DFT results

Calculations on the reaction Hf(MeCp)2Me2 → Hf(MeCp)Me2* + MeCp* (Hf(MeCp)2Me2 = dimethylbis(methylcyclopentadienyl)hafnium) on bare Cu(111) (1.48 nm² cell) with r²SCAN+rVV10 (remark: the saddle may be that of another motion) yield a Bader net atomic charge of the reacting Cu at the saddle point of 0.09 e and a Bader net atomic charge of the reacting Hf at the saddle point of 2.18 e. With r²SCAN+rVV10, we obtain for the reaction Ru(EtCp)2 → C14H17Ru* + H* (by C-H scission, and then H2O leaves to the gas; Ru(EtCp)2 = bis(ethylcyclopentadienyl)ruthenium) at a full inhibitor layer of 3-hexyne (bound by hexyne + H* → C6H11*; 2.8 per nm²), less one molecule per cell, on Cu$_{2}$O(100) with bridging OH at an areal density of 5.6/nm², standing in for copper's native oxide (1.43 nm² cell) a Bader net atomic charge of the reacting Cu at the saddle point of 0.56 e, a Bader net atomic charge of the reacting O at the saddle point of -1.18 e, a Bader net atomic charge of the reacting C at the saddle point of -0.43 e and a Bader net atomic charge of the reacting H at the saddle point of 0.47 e.